DFT results

Within r2SCAN+rVV10, the (11-20) surface of theta-TaN [P-6m2] (13.2 Å film) is found to have a work function of 4.68 eV. Experimentally, TaN (phase not stated) has a work function of 4.3 eV (film, approximate, gate metal).